{"compound": "Ia-3 phase of In2O3 with lutetium incorporated at 1.56% of its indium sites (4.8×10²⁰ dopants per cm³)", "system": "ordered neutral dopants, site CN = 6 (O neighbors), undoped-host lattice (r2SCAN), site sym. 2, w/o SOC", "method": "LAK on r2SCAN geometries", "remark": "not checked against measurements; another form is close in energy, and other methods may prefer it", "shift of the valence band edge on doping (aligned at the host's cores) [eV]": -0.005, "spectral weight kept by the valence band edge [%]": 98, "share of the valence band edge on Lu [%]": 0.1, "shift of the conduction band edge on doping (aligned at the host's cores) [eV]": 0.040, "spectral weight kept by the conduction band edge [%]": 99, "share of the conduction band edge on Lu [%]": 0.5}
{"compound": "2H-phase MoSe2 (P63/mmc) with 4.17% Re-for-Mo substitution (dopant concentration 6.7×10²⁰ cm⁻³)", "system": "layered crystal in bulk form, neutral dopant superlattice, r2SCAN+rVV10 cell parameters of the undoped host, SOC excluded", "method": "TASK on r2SCAN+rVV10 geometries", "remark": "not checked against measurements", "shift of the valence band edge on doping (aligned at the host's cores) [eV]": -0.035, "spectral weight kept by the valence band edge [%]": 99, "share of the valence band edge on Re [%]": 2.3, "shift of the conduction band edge on doping (aligned at the host's cores) [eV]": -0.044, "spectral weight kept by the conduction band edge [%]": 90, "share of the conduction band edge on Re [%]": 9.1}
{"compound": "Ia-3 phase of In2O3 with selenium incorporated at 3.12% of its indium sites (9.5×10²⁰ dopants per cm³)", "system": "ordered neutral dopants, site CN = 6 (O neighbors), undoped-host lattice (r2SCAN), site sym. 1, w/o SOC", "method": "DFT-r2SCAN", "remark": "not checked against measurements; another form is close in energy, and other methods may prefer it", "shift of the valence band edge on doping (aligned at the host's cores) [eV]": -0.026, "spectral weight kept by the valence band edge [%]": 86, "share of the valence band edge on Se [%]": 0.1, "shift of the conduction band edge on doping (aligned at the host's cores) [eV]": 0.181, "spectral weight kept by the conduction band edge [%]": 79, "share of the conduction band edge on Se [%]": 3.5}
{"compound": "F-43m InSb containing 9.0×10²⁰ cm⁻³ of Si_Sb defects (6.25% of Sb sites)", "system": "neutral dopant repeated periodically, cell clamped at the dopant-free r2SCAN+rVV10 lattice, SO coupling ignored", "method": "DFT-r2SCAN", "remark": "not checked against measurements", "shift of the valence band edge on doping (aligned at the host's cores) [eV]": 0.079, "spectral weight kept by the valence band edge [%]": 99, "share of the valence band edge on Si [%]": 3.0, "shift of the conduction band edge on doping (aligned at the host's cores) [eV]": 0.082, "spectral weight kept by the conduction band edge [%]": 99, "share of the conduction band edge on Si [%]": 2.5}
{"compound": "heavily vanadium-doped ZnO (P63mc, 2.78% of the zinc replaced, 1.2×10²¹ dopant atoms/cm³)", "system": "periodically repeated neutral dopants, lattice constants fixed at the undoped r2SCAN values, no SOC", "method": "HSE06 on r2SCAN geometries", "remark": "not checked against measurements", "shift of the valence band edge on doping (aligned at the host's cores) [eV]": -0.039, "spectral weight kept by the valence band edge [%]": 87, "share of the valence band edge on V [%]": 0.2, "shift of the conduction band edge on doping (aligned at the host's cores) [eV]": -0.114, "spectral weight kept by the conduction band edge [%]": 99, "share of the conduction band edge on V [%]": 0.9}
{"compound": "Te-substituted 2H-MoS2 (P63/mmc, 6.25% of the S sublattice, 2.3×10²¹ dopants/cm³)", "system": "layered crystal in bulk form, neutral dopant superlattice, r2SCAN+rVV10 cell parameters of the undoped host, SOC excluded", "method": "HSE06 on r2SCAN+rVV10 geometries", "remark": "not checked against measurements", "shift of the valence band edge on doping (aligned at the host's cores) [eV]": 0.068, "spectral weight kept by the valence band edge [%]": 95, "share of the valence band edge on Te [%]": 1.3, "shift of the conduction band edge on doping (aligned at the host's cores) [eV]": -0.067, "spectral weight kept by the conduction band edge [%]": 95, "share of the conduction band edge on Te [%]": 4.9}
{"compound": "SiGe (F-43m) with S on 6.25% of the Ge sites (1.5×10²¹ cm⁻³)", "system": "ordered alloy, periodic array of neutral dopants, at the undoped r2SCAN lattice, no spin-orbit coupling", "method": "DFT-r2SCAN", "remark": "not checked against measurements; its carriers are neither clearly free nor bound", "shift of the valence band edge on doping (aligned at the host's cores) [eV]": -0.196, "spectral weight kept by the valence band edge [%]": 91, "share of the valence band edge on S [%]": 2.9}
{"compound": "InAlP2 (P-4m2) with Ge on 6.25% of the In sites (6.8×10²⁰ cm⁻³)", "system": "ordered alloy, periodic array of neutral dopants, at the undoped r2SCAN lattice, no spin-orbit coupling", "method": "LAK on r2SCAN geometries", "remark": "not checked against measurements", "shift of the valence band edge on doping (aligned at the host's cores) [eV]": -0.027, "spectral weight kept by the valence band edge [%]": 98, "share of the valence band edge on Ge [%]": 0.4, "spin splitting of the valence band edge (minority minus majority) [eV]": 0.015, "shift of the conduction band edge on doping (aligned at the host's cores) [eV]": -0.053, "spectral weight kept by the conduction band edge [%]": 96}
{"compound": "Fd-3m Si_(1−x)O_x with x = 1.56% (7.7×10²⁰ substitutional O atoms per cm³)", "system": "periodically arranged neutral dopants, cell fixed to the undoped r2SCAN one, site point group mm2, spin-orbit interaction omitted", "method": "TASK on r2SCAN geometries", "remark": "not checked against measurements", "shift of the valence band edge on doping (aligned at the host's cores) [eV]": -0.096, "spectral weight kept by the valence band edge [%]": 81, "share of the valence band edge on O [%]": 1.2, "shift of the conduction band edge on doping (aligned at the host's cores) [eV]": 0.018, "spectral weight kept by the conduction band edge [%]": 81, "share of the conduction band edge on O [%]": 1.1}
{"compound": "BP (F-43m) at 6.25% Ge occupancy of the B site (2.7×10²¹ Ge atoms per cm³)", "system": "periodically repeated neutral dopants, lattice constants fixed at the undoped r2SCAN values, no SOC", "method": "DFT-r2SCAN", "remark": "not checked against measurements", "shift of the valence band edge on doping (aligned at the host's cores) [eV]": -0.050, "spectral weight kept by the valence band edge [%]": 97, "share of the valence band edge on Ge [%]": 4.2, "shift of the conduction band edge on doping (aligned at the host's cores) [eV]": -0.230, "spectral weight kept by the conduction band edge [%]": 93, "share of the conduction band edge on Ge [%]": 8.4}
{"compound": "2H-phase MoTe2 (P63/mmc) with 2.08% S-for-Te substitution (dopant concentration 5.4×10²⁰ cm⁻³)", "system": "layered crystal in bulk form, neutral dopant superlattice, r2SCAN+rVV10 cell parameters of the undoped host, SOC excluded", "method": "r2SCAN on r2SCAN+rVV10 geometries", "remark": "not checked against measurements", "shift of the valence band edge on doping (aligned at the host's cores) [eV]": 0.020, "spectral weight kept by the valence band edge [%]": 98, "share of the valence band edge on S [%]": 1.0, "shift of the conduction band edge on doping (aligned at the host's cores) [eV]": 0.011, "spectral weight kept by the conduction band edge [%]": 96, "share of the conduction band edge on S [%]": 0.4}
{"compound": "InP (F-43m) at 6.25% Pb occupancy of the In site (1.2×10²¹ Pb atoms per cm³)", "system": "neutral dopant repeated periodically, cell clamped at the dopant-free r2SCAN+rVV10 lattice, SO coupling ignored", "method": "LAK on r2SCAN geometries", "remark": "not checked against measurements; its carriers are neither clearly free nor bound", "shift of the valence band edge on doping (aligned at the host's cores) [eV]": -0.010, "spectral weight kept by the valence band edge [%]": 99, "share of the valence band edge on Pb [%]": 1.3, "spin splitting of the valence band edge (minority minus majority) [eV]": 0.048}
{"compound": "heavily zirconium-doped GaN (P63mc, 2.78% of the gallium replaced, 1.2×10²¹ dopant atoms/cm³)", "system": "periodically repeated neutral dopants, lattice constants fixed at the undoped r2SCAN values, no SOC", "method": "HSE06 on r2SCAN geometries", "remark": "not checked against measurements", "shift of the valence band edge on doping (aligned at the host's cores) [eV]": -0.078, "spectral weight kept by the valence band edge [%]": 92, "share of the valence band edge on Zr [%]": 0.3, "shift of the conduction band edge on doping (aligned at the host's cores) [eV]": -0.111, "spectral weight kept by the conduction band edge [%]": 98, "share of the conduction band edge on Zr [%]": 0.5}
{"compound": "crystalline Si3Ge (P-4m2) with 1.9×10²⁰ cm⁻³ of C impurities at 0.521% Si-site occupancy", "system": "ordered alloy, neutral dopants repeated periodically, site with 4 Si neighbors, r2SCAN lattice constants of the undoped host, site symmetry -42m, SOC neglected", "method": "TASK on r2SCAN geometries", "remark": "not checked against measurements; another form is close in energy, and other methods may prefer it", "shift of the valence band edge on doping (aligned at the host's cores) [eV]": -0.002, "spectral weight kept by the valence band edge [%]": 99, "share of the valence band edge on C [%]": 0.3, "shift of the conduction band edge on doping (aligned at the host's cores) [eV]": -0.009, "spectral weight kept by the conduction band edge [%]": 99, "share of the conduction band edge on C [%]": 0.0}
{"compound": "anatase TiO2 (I41/amd) with a 3.12% Ce fraction on the Ti sublattice (9.1×10²⁰ cm⁻³)", "system": "periodically repeated neutral dopants, lattice constants fixed at the undoped r2SCAN values, no SOC", "method": "TASK on r2SCAN geometries", "remark": "not checked against measurements", "shift of the valence band edge on doping (aligned at the host's cores) [eV]": -0.011, "spectral weight kept by the valence band edge [%]": 96, "share of the valence band edge on Ce [%]": 1.7, "shift of the conduction band edge on doping (aligned at the host's cores) [eV]": 0.041, "spectral weight kept by the conduction band edge [%]": 93, "share of the conduction band edge on Ce [%]": 0.2}
{"compound": "hexagonal ZnO (P63mc) in which Ti substitutes for 1.39% of the Zn (dopant concentration 5.9×10²⁰ cm⁻³)", "system": "periodically repeated neutral dopants, lattice constants fixed at the undoped r2SCAN values, no SOC", "method": "LAK on r2SCAN geometries", "remark": "not checked against measurements", "shift of the valence band edge on doping (aligned at the host's cores) [eV]": -0.012, "spectral weight kept by the valence band edge [%]": 92, "share of the valence band edge on Ti [%]": 0.1, "shift of the conduction band edge on doping (aligned at the host's cores) [eV]": -0.014, "spectral weight kept by the conduction band edge [%]": 99, "share of the conduction band edge on Ti [%]": 0.5}